Calculated properties

Crystal	Symmetry	Case	Functional	Surface energy σ [J m-2]
HgBe3Te4 (mercury beryllium telluride)	I-42m	(102) surface plane	r2SCAN+rVV10	0.44
LaGaGeO5	Pbam	(021) surface	r2SCAN	1.03